{"formula": "ordered In₀.₂Ga₀.₈P₀.₈Sb₀.₂", "sg": "No. 44", "xc": "PET-MAD-S 1.6+D3(BJ) (machine-learned potential)", "volume [Å³ per atom]": 22.3}
{"formula": "TiMoMn₄", "sg": "No. 216", "case": "biaxial ε∥ = -1.6%, (001) plane", "xc": "PBEsol", "volume [Å³ per atom]": 12.0}